{"compound": "amorphous Si3N4 with 4.3 NH2 and 4.3 NH per nm²", "system": "Cl atom (bonded to Si; Cl-Si 2.04 Å; one of 4 alike) of intact adsorbed Si2Cl6, coverage 0.86 per nm²", "method": "r2SCAN ΔSCF on r2SCAN+rVV10 geometries", "remark": "not checked against measurements; one small patch, and a learned potential made the glass; the surface is metastable, as it has a lower form", "core-level Cl 2p3/2 binding-energy shift (relative to Cl bonded to Si in gaseous Si2Cl6) [eV]": -2.63, "initial-state part of the Cl 2p3/2 shift (relative to Cl bonded to Si in gaseous Si2Cl6) [eV]": -1.70, "final-state (screening) part of the Cl 2p3/2 shift (relative to Cl bonded to Si in gaseous Si2Cl6) [eV]": -0.93}
{"compound": "(0001)-oriented α-Al₂O₃ with its surface hydroxylated to 15.3 bridging OH per nm²", "system": "Cl atom (in Cl3Si; bonded to Si; accepting an H bond from O; one of 3 alike) of the adsorbed product of the step O-H* + SiCl4 → O-SiCl3* + HCl, coverage 0.73 per nm²", "method": "PBEsol ΔSCF on r2SCAN+rVV10 geometries", "remark": "not checked against measurements; the product may have lower forms", "core-level Cl 2p3/2 binding-energy shift (relative to Cl bonded to Si in gaseous SiCl4) [eV]": -2.09}
{"compound": "bare (110) face of RuAl", "system": "Cl atom (bonded to Al, and to Ru of the surface; one of 2 alike) of intact adsorbed AlCl3, coverage 1.00 per nm²", "method": "r2SCAN ΔSCF on r2SCAN+rVV10 geometries", "remark": "not checked against measurements; at best metastable, as a reacted form is lower", "core-level Cl 2p3/2 binding-energy shift (relative to Cl bonded to Al in gaseous AlCl3, after adding the adsorbate-free surface's work function) [eV]": -2.82, "initial-state part of the Cl 2p3/2 shift (relative to Cl bonded to Al in gaseous AlCl3, after adding the adsorbate-free surface's work function) [eV]": 0.04, "final-state (screening) part of the Cl 2p3/2 shift (relative to Cl bonded to Al in gaseous AlCl3, after adding the adsorbate-free surface's work function) [eV]": -2.86}
{"compound": "amorphous HfO₂ with 6.7 OH groups/nm²", "system": "Cl atom (bonded to Hf of the surface) of reacted HCl (split into Cl (on Hf) and H (on O)), coverage 0.84 per nm²", "method": "HSE06 ΔSCF on r2SCAN+rVV10 geometries", "remark": "not checked against measurements; one small patch, and a learned potential made the glass; other products may be lower", "core-level Cl 2p3/2 binding-energy shift (relative to Cl bonded to H in gaseous HCl) [eV]": -4.37}
{"compound": "adsorbate-free Mo(110)", "system": "Cl atom (bonded to 3 Mo of the surface) of reacted AlMe2Cl (split into C2H6Al (on Mo) and Cl (on Mo)), coverage 0.89 per nm²", "method": "r2SCAN ΔSCF on r2SCAN+rVV10 geometries", "remark": "not checked against measurements; other products may be lower", "core-level Cl 2p3/2 binding-energy shift (relative to Cl bonded to Al in gaseous AlMe2Cl, after adding the adsorbate-free surface's work function) [eV]": -1.29, "initial-state part of the Cl 2p3/2 shift (relative to Cl bonded to Al in gaseous AlMe2Cl, after adding the adsorbate-free surface's work function) [eV]": 2.06, "final-state (screening) part of the Cl 2p3/2 shift (relative to Cl bonded to Al in gaseous AlMe2Cl, after adding the adsorbate-free surface's work function) [eV]": -3.35}
{"compound": "(101)-oriented α-cristobalite SiO₂ with a single-silanol surface concentration of 4.9 × 10¹⁴ cm⁻²", "system": "Cl atom (in Cl3HHfInO2; bonded to Hf; one of 2 alike) of the adsorbed product of the step In-O-H* + HfCl4 → In-O-HfCl3* + HCl (earlier: InMe3 binds at O-H and loses Me as CH4, then H2O replaces the grafted group's Me with OH, releasing CH4 (twice)), coverage 0.61 per nm²", "method": "r2SCAN ΔSCF on r2SCAN+rVV10 geometries", "remark": "not checked against measurements; the product may have lower forms", "core-level Cl 2p3/2 binding-energy shift (relative to Cl bonded to Hf in gaseous HfCl4) [eV]": -1.80, "initial-state part of the Cl 2p3/2 shift (relative to Cl bonded to Hf in gaseous HfCl4) [eV]": -1.09, "final-state (screening) part of the Cl 2p3/2 shift (relative to Cl bonded to Hf in gaseous HfCl4) [eV]": -0.71}
{"compound": "Ir(111)-(2×2)-O (θ = 1/4, fcc sites)", "system": "Cl atom (bonded to 3 Ir of the surface) of reacted ClF3 (split into Cl (on Ir) and 3 × F (on Ir)), coverage 0.98 per nm²", "method": "PBEsol ΔSCF on r2SCAN+rVV10 geometries", "remark": "not checked against measurements; other products may be lower", "core-level Cl 2p3/2 binding-energy shift (relative to Cl bonded to 3 F in gaseous ClF3, after adding the adsorbate-free surface's work function) [eV]": -8.63}
{"compound": "Si(100)-(2×1), with one NH2 and one H on each dimer, and every NH2 on the same side of the row", "system": "Cl atom (in Cl2MoO; bonded to Mo; one of 2 alike) of reacted MoO2Cl2 (split into Cl2MoO (on N) and O (on Si)), coverage 0.85 per nm²", "method": "PBEsol ΔSCF on r2SCAN+rVV10 geometries", "remark": "not checked against measurements; other products may be lower", "core-level Cl 2p3/2 binding-energy shift (relative to Cl bonded to Mo in gaseous MoO2Cl2) [eV]": -4.68}
{"compound": "bare Rh(111)", "system": "Cl atom (in Cl3Si; bonded to Si) of reacted SiCl4 (split into Cl3Si (on Rh) and Cl (on Rh)), coverage 1.01 per nm²", "method": "PBEsol ΔSCF on r2SCAN+rVV10 geometries", "remark": "not checked against measurements; other products may be lower", "core-level Cl 2p3/2 binding-energy shift (relative to Cl bonded to Si in gaseous SiCl4, after adding the adsorbate-free surface's work function) [eV]": -2.33}
{"compound": "Ru(0001), with a full layer of H in fcc hollows", "system": "Cl atom (bonded to Al; one of 3 alike) of intact adsorbed AlCl3, coverage 0.99 per nm²", "method": "PBEsol ΔSCF on r2SCAN+rVV10 geometries", "remark": "not checked against measurements", "core-level Cl 2p3/2 binding-energy shift (relative to Cl bonded to Al in gaseous AlCl3, after adding the adsorbate-free surface's work function) [eV]": -3.49}
{"compound": "bare monoclinic ZrO2(-111)", "system": "Cl atom (bonded to 2 Zr of the surface) of the adsorbed product of the step MoO2Cl2 → MoO2Cl* + Cl*, coverage 0.75 per nm²", "method": "HSE06 ΔSCF on r2SCAN+rVV10 geometries", "remark": "not checked against measurements; the product may have lower forms", "core-level Cl 2p3/2 binding-energy shift (relative to Cl bonded to Mo in gaseous MoO2Cl2) [eV]": -3.34}
{"compound": "bare (101̄0) face of AlN", "system": "Cl atom (in BCl2; bonded to B) of reacted BCl3 (split into BCl2 (on Al and N) and Cl (on Al)), coverage 1.08 per nm²", "method": "HSE06 ΔSCF on r2SCAN+rVV10 geometries", "remark": "not checked against measurements; other products may be lower", "core-level Cl 2p3/2 binding-energy shift (relative to Cl bonded to B in gaseous BCl3) [eV]": -0.64}
{"compound": "bare (110) face of NiAl", "system": "Cl atom (in C2H6ClSi; bonded to Si, and to Al of the surface) of reacted SiMe2Cl2 (split into C2H6ClSi (on Al and Ni) and Cl (on Al and Ni)), coverage 1.08 per nm²", "method": "PBEsol ΔSCF on r2SCAN+rVV10 geometries", "remark": "not checked against measurements; other products may be lower", "core-level Cl 2p3/2 binding-energy shift (relative to Cl bonded to Si in gaseous SiMe2Cl2, after adding the adsorbate-free surface's work function) [eV]": -1.84}
{"compound": "clean amorphous InGaZnO₄", "system": "Cl atom (bonded to In, and to Zn of the surface) of intact adsorbed InCl3, coverage 0.86 per nm²", "method": "PBEsol ΔSCF on r2SCAN+rVV10 geometries", "remark": "not checked against measurements; one small patch, and a learned potential made the glass", "core-level Cl 2p3/2 binding-energy shift (relative to Cl bonded to In in gaseous InCl3) [eV]": -1.26}
{"compound": "bare rutile SnO2(110)", "system": "Cl atom (in Cl3Hf; bonded to Hf) of the adsorbed product of the step HfCl4 → HfCl3* + Cl*, coverage 0.78 per nm²", "method": "PBEsol ΔSCF on r2SCAN+rVV10 geometries", "remark": "not checked against measurements; the product may have lower forms", "core-level Cl 2p3/2 binding-energy shift (relative to Cl bonded to Hf in gaseous HfCl4) [eV]": -1.09}